Calculated properties

Calculations on Ba6Sr6Pb4S3O [Fmm2] with PBE (remark: doubtful: the cell and its end members may not have kept one structure) yield an excess enthalpy over a mechanical mixture of P-4m2 Ba3Sr3Pb2O2 and P-4m2 Ba3Sr3Pb2S2 of 7.572 meV/atom.